Calculations on Ba$_6$Au$_3$AsP$_2$ [Immm] with r²SCAN yield a volume of 30.9 Å³/atom.

Calculations on vanadium replacing tungsten (15-fold site) in tungsten iron boride W$_3$FeB$_3$ [Cmcm] (1 in 18) with r²SCAN yield a lattice constant a of 3.156 Å, a lattice constant b of 8.429 Å, a lattice constant c of 10.72 Å, a mean distance from the doped site to its 15 nearest neighbours of 2.580 Å and a change in volume per atom of -0.572 %.

With r2SCAN+D3(BJ), we obtain for aluminum replacing zinc in Ba$_2$ZnNAs [P2$_1$/m] (1 in 8) (remark: doubtful) a net spin moment of the cell of 0.246 μB and a largest spin moment on one atom of 0.006 μB.

Calculations on Ga$_4$AlIn$_3$As$_4$Sb$_4$ [Cm] with r²SCAN yield a density of 5.220 g/cm³, a mean distance to the nearest neighbour of 2.596 Å, a lattice constant a of 14.99 Å, a lattice constant b of 8.572 Å, a lattice constant c of 8.735 Å and a β of the conventional cell of 125.5 °.

With r²SCAN, we obtain for silver replacing palladium (site 3 of 3) in Pd$_8$SbP$_2$ [C2/m] (6.25% Ag) a lattice constant a of 7.421 Å, a lattice constant b of 10.85 Å, a lattice constant c of 4.395 Å, a mean distance from the doped site to its 2 nearest neighbours of 2.651 Å and a change in volume per atom of 1.131 %.

With r²SCAN, we obtain for CdSnBi$_2$ intermetallic [I$\bar{4}$2d] a lattice constant a of 6.761 Å and a lattice constant c of 13.39 Å.

Calculations on the (110) surface of MgRh2In [Fm-3m] (4.4 Å film) with GGA-PBEsol (remark: doubtful) yield a density of states within about 0.2 eV of the Fermi level of 1.349 states/eV per atom.

Calculations on the (10$\bar{1}$0) surface plane of LuIrSn intermetallic [P$\bar{6}$2m] (6.4 Å film) with HSE12 yield a computed band gap of 0.00 eV.

With r2SCAN+D3(BJ), we obtain for gold replacing phosphorus (site 4 of 4) in β-zinc diphosphide (1 in 16) a substitution energy of 1.80 eV.

With HSE06, we obtain for the (100) surface plane of magnesium cadmium sulfide MgCdS$_2$ [P$\bar{4}$m2] (10.2 Å film) an electron affinity of 3.52 eV.

Calculations on CuInSTe [Cc] with r2SCAN+rVV10 yield a hole mass (harmonic mean over directions) of 0.536 m_e.

Calculations on the (11$\bar{2}$0) surface plane of niobium tungsten aluminum nitride NbW$_2$AlN$_4$ [P3m1] (6.0 Å film) with GGA-PBEsol yield an ionization energy of 3.81 eV.

Calculations on Rh$_4$Al intermetallic [I4/m] with HSE06 yield a bulk modulus of 252 GPa.

With PBEsol+DMFT, we obtain for MnCu$_4$ZnAl$_2$ intermetallic [P4/mmm] a largest lasting moment of a d shell in the paramagnet of 3.096 μB and a largest instantaneous moment of a d shell of 3.324 μB.

Calculations on ZnCd$_3$Ge$_4$N$_8$ [P1] with r²SCAN yield a computed band gap of 1.57 eV.

With SCAN, we obtain for HfZr$_2$TiS$_6$O$_2$ [C2] (remark: doubtful) a mean electron mass of 4.52 m_e.